Calculated properties

PBEsol predicts that AuBaSeF (space group P4/nmm, #129) has a calculated min. direct gap of 0.421 eV.
r2SCAN gives TaLaO4 (space group C2/m, #12) a calculated min. direct gap of 4.662 eV.
MN12-SX gives YNaSeTe (space group I2_12_12_1, #24) a calculated min. direct gap of 2.987 eV.
GLLB-SC predicts that Al3P2Sb (space group I-4m2, #119) has a calculated min. direct gap of 2.107 eV.